Calculated properties

Calculations on an ordered monolayer of the aminosilane C12H29NSi (O-H* + R-SiMe2(NMe2) → O-SiMe2R* + HNMe2, R = octyl) on α-quartz SiO2(0001) with 9.7 geminal silanols per nm² with optB88-vdW on rev-vdW-DF2 geometries (remark: this kind of calculation missed its lab check) yield a packing density with the lowest energy per molecule (out of 1.95, 2.44 and 3.25) of 1.95 molecules/nm².

Calculations on an ordered monolayer of the phosphonic acid C2H7O3P (R-PO(OH)2 → RPO3H* + ½ H2, R = ethyl) on bare Ru(0001) with rev-vdW-DF2 (remark: this kind of calculation missed its lab check) yield a packing density with the lowest energy per molecule (out of 3.17, 3.97 and 4.54) of 4.54 molecules/nm².

With r2SCAN+rVV10 on rev-vdW-DF2 geometries, we obtain for an ordered monolayer of the phosphonic acid C18H39O3P (R-PO(OH)2 → RPO3* + H2, R = octadecyl) on clean copper (100) surface (remark: this kind of calculation missed its lab check) a packing density with the lowest energy per molecule (out of 3.94, 4.51 and 5.26) of 3.94 molecules/nm².

Calculations on an ordered monolayer of the carboxylic acid C3H6O2 (R-COOH → RCOO* + H*, R = ethyl, H* on a surface anion) on bare m-HfO2(001) surface with r2SCAN+rVV10 on rev-vdW-DF2 geometries (remark: this kind of calculation missed its lab check; at one density or more, includes a rearrangement of the surface) yield a packing density with the lowest energy per molecule (out of 2.53 and 3.79) of 2.53 molecules/nm².

Calculations on an ordered monolayer of the amine C6H7N (R-NH2 → RNH2*, R = phenyl) on bare m-WO3(001) surface with optB88-vdW on rev-vdW-DF2 geometries (remark: this kind of calculation missed its lab check) yield a packing density with the lowest energy per molecule (out of 1.84 and 3.69) of 3.69 molecules/nm².

With r2SCAN+rVV10 on rev-vdW-DF2 geometries, we obtain for an ordered monolayer of the alcohol C12H26O (R-OH → RO* + ½ H2, R = dodecyl) on bare W(110) (remark: this kind of calculation missed its lab check) a packing density with the lowest energy per molecule (out of 3.54, 4.04 and 4.72) of 3.54 molecules/nm².

Calculations on an ordered monolayer of the phosphonic acid C12H27O3P (R-PO(OH)2 → RPO3* + H2, R = dodecyl) on bare TiN(100) with BEEF-vdW on rev-vdW-DF2 geometries (remark: this kind of calculation missed its lab check) yield a packing density with the lowest energy per molecule (out of 3.2, 3.74 and 4.48) of 3.20 molecules/nm².

With optB88-vdW on rev-vdW-DF2 geometries, we obtain for an ordered monolayer of the phosphonic acid C8H19O3P (R-PO(OH)2 → RPO3H* + H*, R = octyl, H* on a surface anion) on bare wurtzite ZnO(10-10) (remark: this kind of calculation missed its lab check; at one density or more, a proton has passed between the heads, so the equation gives their average form; at one density or more, protons moved, so the layer isn't quite the equation's product) a packing density with the lowest energy per molecule (out of 2.39, 2.98 and 3.98) of 2.98 molecules/nm².

With rev-vdW-DF2, we obtain for an ordered monolayer of the carboxylic acid C5H10O2 (R-COOH → RCOO* + H*, R = butyl, H* on a surface anion) on clean Cu2O(111) surface (remark: this kind of calculation missed its lab check; a non-stoichiometric surface may be more stable; at one density or more, not every molecule is bonded to the surface; at one density or more, protons moved, so the layer isn't quite the equation's product; at one density or more, includes a rearrangement of the surface) a packing density with the lowest energy per molecule (out of 3.23 and 4.84) of 3.23 molecules/nm².

Calculations on an ordered monolayer of the alkene C8H7F9 (Si-H* + R-CH=CH2 → Si-CH2CH2R*, R = 1H,1H,2H,2H-perfluorohexyl) on H:Si(100)-(2×1) with one Si–H bond per dimer atom with rev-vdW-DF2 (remark: this kind of calculation missed its lab check) yield a packing density with the lowest energy per molecule (out of 2.26 and 3.38) of 2.26 molecules/nm².

Calculations on an ordered monolayer of the silanetriol C8H20O3Si (O-H* + R-Si(OH)3 → O-Si(OH)2R* + H2O, R = octyl) on hydroxylated α-Al2O3(0001) slab with 15.3 bridging OH per nm² of surface with r2SCAN+rVV10 on rev-vdW-DF2 geometries (remark: this kind of calculation missed its lab check; the silanes aren't cross-linked) yield a packing density with the lowest energy per molecule (out of 3.41 and 5.11) of 3.41 molecules/nm².

Calculations on an ordered monolayer of the phosphonic acid C8H19O3P (R-PO(OH)2 → RPO3H* + H*, R = octyl, H* on a surface anion) on bare (101) surface of anatase TiO2 with rev-vdW-DF2 (remark: this kind of calculation missed its lab check; at one density or more, protons moved, so the layer isn't quite the equation's product) yield a packing density with the lowest energy per molecule (out of 2.58, 3.45 and 5.17) of 2.58 molecules/nm².